β-Si$_{3}$N$_{4}$, point defect H$_{i}$, spin state with total moment 0 μB for defect charge +1 and 1 μB for defect charge 0, metastable form of the defect at charge 0 by DD-r2SCAN (remark: one charge is never the lowest (negative U); such values missed their lab check) → Franck–Condon relaxation energy in charge state +1 after a vertical transition from charge state 0 1.98 eV, Huang-Rhys parameter for charge state +1, from the relaxed geometry of charge state 0 31, effective phonon energy at charge +1, +1/0 configuration coordinate 59 meV, effective phonon energy at charge 0, +1/0 configuration coordinate 54 meV, photoluminescence linewidth at 0 K for recombination of a valence-band hole with the defect in charge state 0 0.89 eV
m-HfO$_{2}$, point defect Mo$_{Hf}$, total magnetization (μB): 2 for q = -2, 1 for q = -3 by DD-r2SCAN (remark: one charge is never the lowest (negative U); from an extrapolated curve; such values missed their lab check) → Franck–Condon relaxation energy in charge state -3 after a vertical transition from charge state -2 1.49 eV, Huang-Rhys parameter for charge state -3, from the relaxed geometry of charge state -2 50
4H-SiC in P6$_{3}$mc, point defect Hg$_{Si}$, Si_h site, net magnetic moment 2 μB when the charge is 0 and 1 μB when it is -1 by HISS (remark: such values missed their lab check) → Franck–Condon relaxation energy in charge state 0 after a vertical transition from charge state -1 0.32 eV, Huang-Rhys parameter for charge state 0, from the relaxed geometry of charge state -1 8.4, effective phonon energy at charge 0, 0/-1 configuration coordinate 30 meV, Franck–Condon relaxation energy in charge state -1 after a vertical transition from charge state 0 0.36 eV, Huang-Rhys parameter for charge state -1, from the relaxed geometry of charge state 0 8.5, effective phonon energy at charge -1, 0/-1 configuration coordinate 35 meV
diamond cubic Si in Fd-3m, vacancy of Si next to interstitial O, net spin 1 μB at charge +1 and 0 μB at charge 0 by DD-r2SCAN (remark: a lower electronic state was found; from an extrapolated curve; such values missed their lab check) → Franck–Condon relaxation energy in charge state +1 after a vertical transition from charge state 0 0.51 eV, Huang-Rhys parameter for charge state +1, from the relaxed geometry of charge state 0 31
ZnGaInO$_{4}$ in P2/m, point defect Vac$_{Ga}$, ordered cations, spin moment of 1 μB in the -2 charge state and 0 μB in the -3 charge state by r²SCAN (remark: one charge is never the lowest (negative U); the same atoms are lower as another defect; less sure for a partly filled level; such values missed their lab check) → Franck–Condon relaxation energy in charge state -2 after a vertical transition from charge state -3 0.38 eV, Huang-Rhys parameter for charge state -2, from the relaxed geometry of charge state -3 8.2, effective phonon energy at charge -2, -2/-3 configuration coordinate 27 meV, Franck–Condon relaxation energy in charge state -3 after a vertical transition from charge state -2 0.42 eV, Huang-Rhys parameter for charge state -3, from the relaxed geometry of charge state -2 8.9, effective phonon energy at charge -3, -2/-3 configuration coordinate 31 meV
α-quartz SiO$_{2}$, point defect Si$_{i}$, spin state with total moment 0 μB for defect charge +4 and 1 μB for defect charge +3, metastable form of the defect at charge +4 by HISS (remark: one charge is never the lowest (negative U); an unsure charge correction; such values missed their lab check) → Franck–Condon relaxation energy in charge state +4 after a vertical transition from charge state +3 3.38 eV, Franck–Condon relaxation energy in charge state +3 after a vertical transition from charge state +4 3.00 eV
wurtzite GaN, Vac$_{Ga}$-Mn$_{Ga}$, total magnetization (μB): 1 for q = +2, 2 for q = +1 by DD-r2SCAN (remark: the spin is unsure; may be a broken-symmetry spin state; such values missed their lab check) → Franck–Condon relaxation energy in charge state +2 after a vertical transition from charge state +1 0.68 eV, Huang-Rhys parameter for charge state +2, from the relaxed geometry of charge state +1 17, effective phonon energy at charge +2, +2/+1 configuration coordinate 34 meV, Franck–Condon relaxation energy in charge state +1 after a vertical transition from charge state +2 0.65 eV, Huang-Rhys parameter for charge state +1, from the relaxed geometry of charge state +2 17, effective phonon energy at charge +1, +2/+1 configuration coordinate 34 meV
wurtzite AlN in P63mc, Ni on Al's site, net spin 3 μB at charge 0 and 2 μB at charge -1 by HISS (remark: such values missed their lab check) → Franck–Condon relaxation energy in charge state 0 after a vertical transition from charge state -1 0.73 eV, Huang-Rhys parameter for charge state 0, from the relaxed geometry of charge state -1 8.5, effective phonon energy at charge 0, 0/-1 configuration coordinate 79 meV, Franck–Condon relaxation energy in charge state -1 after a vertical transition from charge state 0 0.76 eV, Huang-Rhys parameter for charge state -1, from the relaxed geometry of charge state 0 9.0, effective phonon energy at charge -1, 0/-1 configuration coordinate 77 meV